First-principles data

Within unimolecular rate theory on PBE0-D3(BJ), gaseous cyclo[C(CH3)(SiH3)CHCHCHCH] (10 Pa partial pressure, N2 buffer gas at 100 Pa) (remark: the same calculation in ωB97M-V missed its lab check on main-group rates; faster routes may be missing) is found to have a log10 of an upper bound on the total one-step unimolecular decomposition rate in s⁻¹ (100 °C) of -17.3, a log10 of an upper bound on the total one-step unimolecular decomposition rate in s⁻¹ (200 °C) of -9.6, a log10 of an upper bound on the total one-step unimolecular decomposition rate in s⁻¹ (300 °C) of -4.6, a log10 of an upper bound on the total one-step unimolecular decomposition rate in s⁻¹ (400 °C) of -1.1 and a temperature at which an upper bound on the total one-step unimolecular decomposition rate reaches 0.01 s⁻¹ of 370 °C.